Computed values

Task: estimate the r²SCAN result for a sheet of Hf3SeS5 (remark: doubtful: it includes the strain energy of another functional's geometry).
Answer: E_f -1.77 eV atom⁻¹

Task: estimate the GGA-PBE result for the (11-20) surface of Pb3Sn2S4Se [R3m] (6.4 Å film).
Answer: ionization potential 4.37 eV

Task: estimate the PW91 result for neutral antisite Al on the In sublattice (Al_{In}) (site 3 of 5) in Al1 In5 P6 [P1] (24-atom cell, from the pure elements) (remark: doubtful: it includes the strain energy of another functional's geometry).
Answer: E_form -1.10 eV

Q: What does r²SCAN give for C3 Hf2 V1 [P2/m]?
A: The unit-cell parameter a is 5.491 Å, the lattice constant b is 3.185 Å, the c is 7.767 Å and the angle between the a and c axes of the conventional cell is 90.18 deg.

Q: What does GGA-PBEsol give for the (11-20) facet of S1 Se3 Zn4 [R3m] (5.9 Å film)?
A: The nearest-neighbor distance averaged over all atoms is 2.347 Å, the slab thickness d between the centres of the outermost atoms is 4.326 Å and the closest atom–atom distance is 2.250 Å.

Task: estimate the r²SCAN result for GeSc2Te4 [I-4m2] (remark: doubtful: it includes the strain energy of another functional's geometry).
Answer: E_f -0.93 eV atom⁻¹

Task: estimate the DFT-LDA result for a neutral N vacancy (site 6 of 8) in In3Ga2Al3N8 [P3m1] (48-atom cell, from the pure elements) (remark: doubtful: it includes the strain energy of another functional's geometry).
Answer: E_form 3.47 eV

Task: estimate the GGA-PBEsol result for the (11-20) facet of δ-WN (5.7 Å film).
Answer: surface energy σ 2.03 J m⁻²